Computed values

Calculations on orthorhombic Fe2GaN3 in Imm2 (+2.4% biaxial strain in the (100) plane) with SevenNet-0 (machine-learned potential) yield a ΔE vs. the undeformed cell of 4.723 meV/atom and an average in-plane stress (σxx + σyy)/2 (tensile > 0) of 3.083 GPa.
Calculations on hexagonal WSiC2 in P6_3mc (-1.2% biaxial strain in the (10-10) plane) with PET-MAD-S 1.6 (machine-learned potential) yield a ΔE vs. the undeformed cell of 4.935 meV/atom and an average in-plane stress (σxx + σyy)/2 (tensile > 0) of -5.879 GPa.
With DFT-PBEsol, we obtain for monoclinic In3Al5Sb8 in Cm (+2% biaxial strain in the (010) plane) a ΔE vs. the undeformed cell of 7.424 meV/atom and an average in-plane stress (σxx + σyy)/2 (tensile > 0) of 1.885 GPa.
Calculations on monoclinic PtNi3Si4 in Pm (+0.5% biaxial strain in the (001) plane) with MACE-MPA-0 (machine-learned potential) yield a ΔE vs. the undeformed cell of 0.467 meV/atom and an average in-plane stress (σxx + σyy)/2 (tensile > 0) of 1.147 GPa.
With DFT-PBE, we obtain for monoclinic Cd2Zn4S3Te3 in Cm (+3% biaxial strain in the (001) plane, other dimensions held) a ΔE vs. the undeformed cell of 15.35 meV/atom and an average in-plane stress (σxx + σyy)/2 (tensile > 0) of 2.886 GPa.
Calculations on orthorhombic Na4SeSO8 in F222 (-3.6% uniaxial strain along [100], other dimensions held) with PET-OMat-S (machine-learned potential) yield a ΔE vs. the undeformed cell of 4.347 meV/atom and a uniaxial tensile stress (negative in compression) of -2.981 GPa.
With DFT-PBEsol, we obtain for monoclinic Ga4PAsSb2 in Pm (+2.4% uniaxial strain along [100]) a ΔE vs. the undeformed cell of 2.820 meV/atom and a uniaxial tensile stress (negative in compression) of 1.533 GPa.
Calculations on 3R-LaCuO2 (-1.5% biaxial strain in the (0001) plane) with DFT-PBE yield a ΔE vs. the undeformed cell of 4.305 meV/atom and an average in-plane stress (σxx + σyy)/2 (tensile > 0) of -2.537 GPa.
Calculations on LiZnN in F-43m (+1.6% biaxial strain in the (110) plane, other dimensions held) with CHGNet 0.3.0 (machine-learned potential) yield a ΔE vs. the undeformed cell of 3.908 meV/atom and an average in-plane stress (σxx + σyy)/2 (tensile > 0) of 3.546 GPa.
Calculations on θ-TaN in P-6m2 (+0.5% biaxial strain in the (0001) plane) with SevenNet-0 (machine-learned potential) yield a ΔE vs. the undeformed cell of 0.965 meV/atom and an average in-plane stress (σxx + σyy)/2 (tensile > 0) of 2.807 GPa.
Calculations on rhombohedral Fe2Co4InAl in R-3m (+3.6% biaxial strain in the (0001) plane, other dimensions held) with SevenNet-l3i5 (machine-learned potential) yield a ΔE vs. the undeformed cell of 42.11 meV/atom and an average in-plane stress (σxx + σyy)/2 (tensile > 0) of 13.46 GPa.
With MACE-MPA-0 (machine-learned potential), we obtain for orthorhombic BaPbTi2O6 in Pmm2 (+1.5% shear strain between [001] and [010]) (remark: doubtful: it relaxed to a cell whose proportions differ from the given one's by over 8%) a ΔE vs. the undeformed cell of 0.571 meV/atom and a τ_shear of 0.871 GPa.
Calculations on monoclinic ScAlN2 in C2/m (-3% uniaxial strain along [001]) with DFT-PBE yield a ΔE vs. the undeformed cell of 10.73 meV/atom and a uniaxial tensile stress (negative in compression) of -11.68 GPa.
Calculations on orthorhombic YSc4N5 in Immm (+3% biaxial strain in the (001) plane) with PET-OMat-S (machine-learned potential) yield a ΔE vs. the undeformed cell of 27.50 meV/atom and an average in-plane stress (σxx + σyy)/2 (tensile > 0) of 11.46 GPa.
Calculations on orthorhombic Zr3TiO8 in Amm2 (-1% uniaxial strain along [100]) with SevenNet-l3i5 (machine-learned potential) yield a ΔE vs. the undeformed cell of 0.424 meV/atom and a uniaxial tensile stress (negative in compression) of -1.184 GPa.
With CHGNet 0.3.0 (machine-learned potential), we obtain for orthorhombic Ti2Sn3O10 in Cmmm (+1.5% shear strain between [001] and [010]) a ΔE vs. the undeformed cell of 0.462 meV/atom and a τ_shear of 0.844 GPa.
With GFN1-xTB (tight binding), we obtain for SnGeSi4 in P3m1 (-1.5% uniaxial strain along [1-100]) a ΔE vs. the undeformed cell of 1.456 meV/atom and a uniaxial tensile stress (negative in compression) of -1.261 GPa.
With DFT-PBE, we obtain for spinel MnRh2O4 (+6.75% shear strain between [001] and [110]) a ΔE vs. the undeformed cell of 8.422 meV/atom and a τ_shear of 3.478 GPa.
Calculations on rhombohedral BAlNP in R3m (-1% biaxial strain in the (0001) plane) with DFT-PBEsol yield a ΔE vs. the undeformed cell of 3.284 meV/atom and an average in-plane stress (σxx + σyy)/2 (tensile > 0) of -4.545 GPa.
Calculations on trigonal WMo2 in P-3m1 (+2.4% biaxial strain in the (0001) plane) with PET-OMat-S (machine-learned potential) yield a ΔE vs. the undeformed cell of 23.83 meV/atom and an average in-plane stress (σxx + σyy)/2 (tensile > 0) of 9.854 GPa.
Calculations on orthorhombic CdHgZnS3 in Imm2 (+4.5% shear strain between [001] and [100]) with PET-MAD-S 1.6 (machine-learned potential) yield a ΔE vs. the undeformed cell of 4.345 meV/atom and a τ_shear of 1.296 GPa.
With bond-order (force field), we obtain for cinnabar-phase CdTe (-1.5% biaxial strain in the (10-10) plane) a ΔE vs. the undeformed cell of 2.824 meV/atom and an average in-plane stress (σxx + σyy)/2 (tensile > 0) of -1.049 GPa.
With DFT-PBEsol, we obtain for LiInHf2O6 in R3 (-2% uniaxial strain along [0001]) a ΔE vs. the undeformed cell of 2.537 meV/atom and a uniaxial tensile stress (negative in compression) of -3.084 GPa.
With SCC-DFTB (tight binding), we obtain for R8 Si (-0.5% uniaxial strain along [0001]) a ΔE vs. the undeformed cell of 0.181 meV/atom and a uniaxial tensile stress (negative in compression) of -0.658 GPa.
Calculations on trigonal BaSr2O3 in P-3m1 (-1% uniaxial strain along [0001]) with RPBE yield a ΔE vs. the undeformed cell of 0.711 meV/atom and a uniaxial tensile stress (negative in compression) of -1.184 GPa.
With CHGNet 0.3.0 (machine-learned potential), we obtain for tetragonal Li2SrSnS4 in I-42m (+2.4% uniaxial strain along [100], other dimensions held) a ΔE vs. the undeformed cell of 2.023 meV/atom and a uniaxial tensile stress (negative in compression) of 1.131 GPa.
With r²SCAN+D3(BJ), we obtain for trigonal Sc2TeSe in P3m1 (+1.6% biaxial strain in the (0001) plane) a ΔE vs. the undeformed cell of 3.838 meV/atom and an average in-plane stress (σxx + σyy)/2 (tensile > 0) of 1.569 GPa.
With SevenNet-l3i5 (machine-learned potential), we obtain for Sr3Hf2ZrO9 in P4/mmm (+1.5% biaxial strain in the (001) plane) a ΔE vs. the undeformed cell of 7.216 meV/atom and an average in-plane stress (σxx + σyy)/2 (tensile > 0) of 5.193 GPa.
Calculations on triclinic PtSn3P2 in P1 (-2.4% biaxial strain in the (001) plane, other dimensions held) with PET-MAD-S 1.6 (machine-learned potential) yield a ΔE vs. the undeformed cell of 17.09 meV/atom and an average in-plane stress (σxx + σyy)/2 (tensile > 0) of -5.206 GPa.
Calculations on monoclinic SrCaAl4Si4 in P2/m (-1% biaxial strain in the (001) plane) with MACE-MPA-0 (machine-learned potential) yield a ΔE vs. the undeformed cell of 1.560 meV/atom and an average in-plane stress (σxx + σyy)/2 (tensile > 0) of -1.158 GPa.
With GFN1-xTB (tight binding), we obtain for hcp Ru in P63/mmc (+2% biaxial strain in the (0001) plane) a ΔE vs. the undeformed cell of 15.86 meV/atom and an average in-plane stress (σxx + σyy)/2 (tensile > 0) of 8.232 GPa.
Calculations on rhombohedral MgB2ZrO6 in R-3 (-2.25% biaxial strain in the (0001) plane) with PET-OMat-S (machine-learned potential) yield a ΔE vs. the undeformed cell of 10.72 meV/atom and an average in-plane stress (σxx + σyy)/2 (tensile > 0) of -7.527 GPa.